Simulation summary

Q: What does Boltzmann equation in PET-MAD (on a structure that the potential relaxed and DFT didn't) give for Re2LiNaN4 in No. 164 (temperature: 300)?
A: The mean lattice thermal conductivity at 300 K by the Boltzmann equation in a learned potential is 42.70 W/(m K), the lattice thermal conductivity in its best direction at 300 K by the Boltzmann equation in a learned potential is 60.10 W/(m K), the lattice thermal conductivity in its worst direction at 300 K by the Boltzmann equation in a learned potential is 7.70 W/(m K), the ratio of the best direction's lattice thermal conductivity to the worst's at 300 K by the Boltzmann equation in a learned potential is 7.77, the mean lattice thermal conductivity with one isotope of each element at 300 K by the Boltzmann equation in a learned potential is 43.50 W/(m K) and the mean width of the phonons, as a share of their frequency, at 300 K by the Boltzmann equation in a learned potential is 0.9 %.